Al(N(CH3)2)Br2/γ-TiAl(110) (Al termination) by rev-vdW-DF2 → d(C–N) in the adsorbate 1.48 Å
Al(N(CH3)2)(C2H5) adsorbed at the Al/Sc-terminated (111) face of Al3Sc by rev-vdW-DF2 → d(C–N) in the adsorbate 1.48 Å